Calculated properties

aqueous conversion of [Ru(HO2)(OH)4(H2O)]⁻ (octahedral, triplet, ligand bound by 1 O, protonated at O) to [Ru(O2)(OH)3(H2O)]⁻ (trigonal bipyramidal, singlet, ligand bound by 1 O), balanced by liquid water; ligand, in any protonation state: peroxide by r²SCAN-D4/SMD//B3LYP-D4 with no outer waters (remark: not checked against measurements) => standard Gibbs energy change (ΔG°, 25 °C) 21.4 kJ mol⁻¹